At the ωB97X-D3(BJ) level, the gas-phase RuF₅ + GeH₃ abstraction product complex before separation into RuF₄ and GeH₃F (quintet) shows an interatomic distance R(Ru-F) for the bond cleaved during the reaction of 2.28 angstrom, a MBO of the Ru–F bond that breaks in the reaction of 0.22, a Ge–F separation for the bond created by the reaction of 1.81 angstrom and a Mayer bond order (MBO) of the Ge–F bond created during the reaction of 0.68.